DFT results

| Compound | Symmetry | Case | Theory | Result |
|---|---|---|---|---|
| triclinic LuV$_{2}$O$_{6}$ | P$\bar{1}$ | - | r2SCAN+U | spin-spiral stabilization energy relative to the most stable collinear configuration 0.0 meV per magnetic atom; deviation from collinearity of the nearest mutually rotated spins in the spin spiral 0.00 deg; spin-spiral rotation angle per unit length 0 ° per nm |
| Mg4Ni2GeO8 | I4/mmm | - | r2SCAN meta-GGA | bulk modulus B$_{0}$ 163 GPa |
| orthorhombic PdCuC | Cmcm | - | r2SCAN meta-GGA | ΔH$_{f}$ 0.01 eV/atom |
| monoclinic GeW$_{2}$O$_{7}$ | P2/c | - | r2SCAN+U+rVV10 | density 7.36 g/cm³; decomposition energy ΔE$_{d}$ (compound minus competing phases) 89 meV/atom |
| Cr3S4 | I41/amd | - | r2SCAN+U | bulk modulus B$_{0}$ 79 GPa |
| monoclinic PtGaSbS$_{6}$ | P2/c | without spin polarization | r2SCAN+rVV10 | theoretical band gap E$_{g}$ 0.57 eV |
| orthorhombic CaY$_{2}$CrFe$_{2}$C$_{6}$ | Amm2 | - | r2SCAN meta-GGA | density 4.94 g/cm³; decomposition energy ΔE$_{d}$ (compound minus competing phases) 72 meV/atom; energy of cohesion 5.94 eV/atom; density of states at the Fermi level 0.34 per eV per atom |
| orthorhombic ZrTaN$_{3}$ | Pnma | - | r2SCAN meta-GGA | modulus of rigidity (G) 149.8 GPa; Young's modulus 382 GPa |
| monoclinic Hf$_{2}$TiO$_{6}$ | C2/c | - | r2SCAN meta-GGA | density 8.50 g/cm³; energy of cohesion 7.42 eV/atom |
| tetragonal SrMg$_{2}$H$_{6}$ | P4/mmm | - | HSE06 hybrid DFT | theoretical band gap E$_{g}$ 3.76 eV |
| hexagonal MoSeF$_{9}$ | P6$_{3}$ | - | r2SCAN+U+rVV10 | density 3.63 g/cm³ |
| orthorhombic CsCuHfS$_{3}$ | Cmcm | - | r2SCAN meta-GGA | bulk modulus B$_{0}$ 45 GPa |